{"formula": "monoclinic Ga2O3", "case": "Ni(Ga), charge 0, spin 1/2, on the Ga site with 6 O at a mean 2.00 Å, about C1 symmetry, nucleus: Ni with 6 O at 1.89 to 2.12 Å, part of the defect and with the most spin", "xc": "PBEsol on HSE06 geometries", "site spin magnetisation (Voronoi-cell integration) [electrons]": 0.733}
{"formula": "glassy InGaZnO4", "case": "Ga atom (neighbours O at 1.80, 1.86 and 1.98 Å; H at 1.55 Å; nearest metal Zn at 2.77 Å; 1.55 Å from the defect) at an O vacancy holding one H (charge -1; as H on metal; the missing O was bonded to 2 Ga and 1 Zn; nearest metals Ga at 1.6 Å, Zn at 1.6 Å, Ga at 1.9 Å, Zn at 3.6 Å and Ga at 3.8 Å)", "xc": "LAK ΔSCF on r²SCAN geometries", "remark": "not checked against measurements; a learned potential made the glass; metals trap two of the electrons, and in HSE06 such forms are almost never as stable as charge +1; includes a lasting rearrangement of the glass; without the cell's charged background, about 0.2 eV higher per unit of positive charge", "XPS chemical shift ΔEb of the Ga 2p level relative to its mean in the defect-free film [eV]": -0.32}